When Ti3Ru2Pd (P4/mmm) is calculated with DFT (r2SCAN), the unscreened Drude plasma frequency ħω_p is 4.08 eV, the lowest principal unscreened plasma frequency is 4.01 eV, the ħω of the lowest plasmon is 10.95 eV, the total solar absorptance of an opaque surface is 44 %, the fraction of daylight transmitted by a 10-nm-thick film is 19 % and the width of the photon-energy range with hyperbolic dispersion is 0.00 eV.
We ran DFT (r2SCAN) on B2 TiNi (Pm-3m) and found that its unscreened Drude plasma frequency ħω_p is 5.93 eV, its ħω of the lowest plasmon is 1.81 eV, its extent of the optically clear region above the plasmon energy is 0.00 eV, its total solar absorptance of an opaque surface is 41 %, its fraction of daylight transmitted by a 10-nm-thick film is 38 % and its mean imaginary part of the interband dielectric function from 800 to 2500 nm is 25.